DFT results

| formula | space group | functional | strongest infrared line [cm-1] | strongest infrared line's intensity [km/mol] | total infrared intensity [km/mol] | highest polar longitudinal frequency [cm-1] |
|---|---|---|---|---|---|---|
| tetragonal ZnMgS2 | I-42d | r²SCAN | 291 | 289 | 1318 | 408 |
| monoclinic CrCoY2O6 | P2_1/c | r²SCAN+U and HSE06 | 497 | 1419 | 8350 | 714 |
| paramontroseite vanadium(IV) oxide | - | r²SCAN+U and HSE06 | 204 | 1349 | 5082 | 877 |
| tetragonal CdMgS2 | P-4m2 | r²SCAN | 340 | 455 | 1305 | 390 |
| triclinic La2As4O9 | P-1 | r²SCAN | 605 | 1482 | 10912 | 832 |
| monoclinic Mg2Ge2As3P | C2 | r²SCAN | 363 | 389 | 2236 | 381 |
| SrCoRuO6 | P312 | r²SCAN+U and HSE06 | 642 | 3281 | 6296 | 709 |
| spinel Mn ferrite | - | r²SCAN+U and HSE06 | 304 | 3860 | 5553 | 618 |
| Sr6YCr(BO3)6 | R-3 | r²SCAN+U and HSE06 | 1196 | 7678 | 24489 | 1351 |
| monoclinic AuBiO2 | P2_1/m | r²SCAN | 235 | 599 | 2625 | 648 |
| K2NaAlP2 | Ibam | r²SCAN+rVV10 and r²SCAN | 319 | 955 | 2021 | 402 |
| orthorhombic NbAgRb2Se4 | Fddd | r²SCAN+rVV10 and r²SCAN | 310 | 260 | 648 | 325 |
| tetragonal FeSr2O3F | P4/nmm | r²SCAN+U and HSE06 | 326 | 1669 | 4483 | 677 |
| Zn4V2O9 | P21 | r²SCAN | 748 | 1727 | 11683 | 987 |
| monoclinic Gd2Ba2Si4O13 | C2/c | r²SCAN and HSE06 | 995 | 1929 | 15320 | 1093 |
| rhombohedral CaSrNF | R3m | r²SCAN | 322 | 1909 | 2694 | 542 |
| monoclinic Pr5As2O10Cl | C2/m | r²SCAN | 612 | 1790 | 13997 | 763 |
| rhombohedral Sc2Zn2O5 | R3m | r²SCAN | 260 | 2704 | 7396 | 779 |
| alpha-potassium aluminium hydride | - | r²SCAN | 697 | 913 | 5115 | 1849 |
| triclinic MoVFeO7 | P-1 | r²SCAN+U and HSE06 | 690 | 2532 | 13030 | 1043 |
| monoclinic CaMnP2O8 | C2/m | r²SCAN+U and HSE06 | 884 | 3647 | 12646 | 1205 |
| tetragonal In2CuAgS4 | I-42m | r²SCAN | 214 | 660 | 2085 | 325 |
| Ca2SiS4 | Pnma | r²SCAN | 531 | 550 | 2972 | 575 |
| MnSn2SbO8 | Cmmm | r²SCAN+U and PBEsol+U | 450 | 2699 | 10103 | 762 |
| trigonal MoW2Te4Se2 | P3m1 | r²SCAN+rVV10 and r²SCAN | 242 | 286 | 452 | 296 |
| tetragonal MnMg4Te4Se | I-4 | r²SCAN+rVV10 and HSE06 | 239 | 740 | 2454 | 299 |
| monoclinic MoHf2Ba3O9 | C2/m | r²SCAN+U and HSE06 | 195 | 2753 | 18879 | 798 |
| monoclinic VAlCa2O5 | Cm | r²SCAN+U and HSE06 | 584 | 937 | 7569 | 901 |
| BaCN2 | R-3m | r²SCAN | 2002 | 3940 | 4706 | 2149 |
| rhombohedral Cr2GaInO6 | R3 | r²SCAN+U and HSE06 | 497 | 2953 | 7775 | 711 |
| orthorhombic BeCdTe2 | Pmn2_1 | r²SCAN+rVV10 and r²SCAN | 384 | 342 | 1146 | 470 |
| zabuyelite (dilithium carbonate) | C2/c | r²SCAN | 1489 | 1109 | 3602 | 1624 |